According to r2SCAN+D3(BJ), PtSSe (P-3m1) (P-3m1-ordered, unlike-pair fraction 25%) (remark: doubtful: it includes the strain energy of another functional's geometry) has a relative energy taking the P3m1 atomic ordering with 25% unlike-species pairs as zero of 2.159 meV per atom.
At the PBE+D3(BJ) level, Ga4Te2SeS (P3m1) (P3m1-ordered, unlike-pair fraction 0%) shows a relative energy taking the P3m1 atomic ordering with 25% unlike-species pairs as zero of -0.413 meV per atom.
According to RPBE, SnSiC2 (P3m1) (P3m1 order with 12% unlike pairs) (remark: doubtful: it includes the strain energy of another functional's geometry) has a relative energy taking the P3m1 atomic ordering with 25% unlike-species pairs as zero of 5.635 meV per atom.
According to PET-MAD-S 1.6 (machine-learned potential), InScN2 (P3m1) (P3m1-ordered, unlike-pair fraction 38%) has a relative energy taking the P3m1 atomic ordering with 25% unlike-species pairs as zero of 3.356 meV per atom.
At the DFT (LDA) level, Ga4TeSe2S (P3m1) (P3m1-ordered, unlike-pair fraction 0%) (remark: doubtful: it includes the strain energy of another functional's geometry) shows a relative energy taking the P3m1 atomic ordering with 25% unlike-species pairs as zero of 0.540 meV per atom.
At the MACE-MPA-0 (machine-learned potential) level, HfSiC2 (P63mc) (P3m1-ordered, unlike-pair fraction 50%) shows a relative energy taking the P3m1 atomic ordering with 25% unlike-species pairs as zero of 137.7 meV per atom.
According to GFN1-xTB (tight binding), In2PAs (P3m1) (P3m1-ordered, unlike-pair fraction 12%) has a relative energy taking the P3m1 atomic ordering with 25% unlike-species pairs as zero of -0.549 meV per atom.
According to WC, TiSiC2 (P3m1) (P3m1 order with 12% unlike pairs) (remark: doubtful: it includes the strain energy of another functional's geometry) has a relative energy taking the P3m1 atomic ordering with 25% unlike-species pairs as zero of -29.46 meV per atom.
According to PET-OMAD-S (machine-learned potential), MgZnO2 (P3m1) (P3m1-ordered, unlike-pair fraction 38%) has a relative energy taking the P3m1 atomic ordering with 25% unlike-species pairs as zero of -1.889 meV per atom.